Computed values

Crystal, Space group, Case, Functional, Remark, Specific surface energy [J m-2]
(310) TiNb4C4 surface, "I4/m, #87", -, PBEsol, -, 2.19
(20-21) TiP surface, "P6_3/mmc, #194", -, r2SCAN, -, 1.51
NiRh3, I4/mmm, (213) surface, PBEsol, -, 2.69
(11-20) TiRhZn surface, "P-3m1, #164", -, r2SCAN, -, 1.75
YSb3S6, P21/m, (201) surface, r2SCAN+rVV10, perhaps lowered by a distortion, 0.33
(21-31) CeCo3Cu2 surface, "P6/mmm, #191", -, RPBE, -, 1.42
(11-1) Mn2Ga2Sn surface, "C2/m, #12", -, r2SCAN, -, 0.76
(101) Zr5Al3 surface, "I4/mcm, #140", -, r2SCAN, -, 1.79
(110) β-LiErO2 surface, -, -, r2SCAN, -, 1.01
(10-11) YIr3 surface, "R-3m, #166", -, r2SCAN, -, 2.13
(010) LiBaB3S6 surface, "Cc, #9", -, r2SCAN, -, 0.54
CaLaIn, P63/mmc, (10-12) surface, r2SCAN, -, 0.90
(01-15) Zr3Co8Al surface, "R3m, #160", -, r2SCAN, -, 2.37
(112) Cu7MgIn8Te16 surface, "I-4, #82", -, r2SCAN, -, 0.37
WN2, P6422, (11-23) surface, r2SCAN, may be polar, 1.53
(10-2) Bi3SbS6 surface, "P2_1/m, #11", -, r2SCAN+rVV10, -, 0.30
(101) YGa31O48 surface, "P1, #1", -, r2SCAN, -, 1.31
(001) Rb2BaTa2O7 surface, "I4/mmm, #139", -, LDA, -, 0.22
(021) Y2Si surface, "Cmcm, #63", different surface termination, r2SCAN, -, 1.09
(10-14) MgNi3Si2 surface, "P6_3/mmc, #194", spin-unpolarized, r2SCAN, -, 1.49
Ag2Al2TeSe3, C2, (110) surface, r2SCAN+rVV10, -, 0.51
Cu2CdGeSeS3, Cm, (221) surface, r2SCAN, -, 0.51
(100) L10 CuAu surface, "P4/mmm, #123", -, r2SCAN+rVV10, -, 1.62
RbGe3NbO9, P-6c2, (10-11) surface, r2SCAN, may be polar, 1.11
Ta2Cr3Si, P63/mmc, "(20-23) surface, no spin", r2SCAN, -, 3.52
ScInN2, Pna21, (001) surface, r2SCAN, may be polar, 1.65
(10-11) BaAu4Zn6 surface, "P-6m2, #187", -, r2SCAN, -, 0.83
Hf2Mn3Ir, R-3m, (10-11) surface, r2SCAN, -, 2.19
(210) Sc2SbS surface, "Pnma, #62", -, r2SCAN, -, 0.97
(100) LiPd3 surface, "Pm-3m, #221", -, r2SCAN, -, 1.53
(10-1) Sr14Nb6O29 surface, "P1, #1", -, r2SCAN, perhaps lowered by a distortion, 0.91
(001) La2O surface, "P4/mmm, #123", -, r2SCAN, -, 0.77